Computed values

Within r²SCAN, Sc6PdPt5 (Cmmm, orthorhombic) is found to have a volume-specific absorption cross-section σ_abs/V of a small sphere in H₂O (400–700 nm) of 33 μm²/μm³ and a volume-specific absorption cross-section σ_abs/V of a small sphere in H₂O (700–1350 nm) of 5.3 μm²/μm³.

Within r²SCAN, KSnPS4 (P2_1/c, monoclinic) is found to have a bulk modulus of 10 GPa.

Within r²SCAN, CoIr2Ga4 (R-3m, rhombohedral) is found to have a CIELAB lightness of 78, a redness (a*) of 1, a CIE b* of 4 and a C* value in CIELAB color space of 4.

Na2Al(CO3)(PO4) (P21/m) was studied in r²SCAN, where its average volume per atom equals 11.9 Å^3/atom.

Tl2HgPu3O12 (P-1, triclinic) was studied in r2SCAN+U, where its main component Vzz of the EFG tensor at Tl equals 12.5 ×10²¹ V/m² and its ηQ(Tl) equals 0.73.

Within r²SCAN, HfTa4Mn5 (P4/mmm, tetragonal) is found to have a bulk modulus of 235 GPa.

Within r2SCAN+rVV10, C12H8IN3 (P-1, triclinic) is found to have an average Bader charge of C of -0.07 e, an average Bader charge of H of 0.08 e, an average Bader charge of N of -0.25 e and an average Bader charge of I of 0.87 e.

Y4TiSi2O9F6 (Cmcm, orthorhombic) was studied in r²SCAN, where its average Bader charge of Y equals 2.37 e, its average Bader charge of Ti equals 2.39 e, its average Bader charge of Si equals 3.31 e, its average Bader charge of O equals -1.51 e and its average Bader charge of F equals -0.81 e.

Within r2SCAN+rVV10, C16H22O2 (P-1, triclinic) is found to have a C44 of 9.1 GPa, a C55 of 6.5 GPa, a C66 of 5.1 GPa, a C14 of 1.8 GPa, a C15 of 1.4 GPa and a C16 of -2.2 GPa.

Within r²SCAN, cubic rhodium monosilicide (P2_13, cubic) is found to have a bulk modulus of 246 GPa.

Within r²SCAN, Y3Cu4Ag2 (C2/m, monoclinic) is found to have a spectral width of the indefinite-permittivity range of 0.00 eV and a mean imaginary dielectric constant ε₂ due to interband transitions at wavelengths of 800 to 2500 nm of 45.

Y2RuIr3Ge4 (P-4m2, tetragonal) was studied in r²SCAN, where its main component Vzz of the EFG tensor at Y equals 1.50 ×10²¹ V/m², its ηQ(Y) equals 0.04, its main component Vzz of the EFG tensor at Ru equals 6.28 ×10²¹ V/m², its ηQ(Ru) equals 0.00, its Ru quadrupolar coupling magnitude equals 69.9 MHz and its Ru NQR frequency ν_NQR (highest line) equals 21.0 MHz.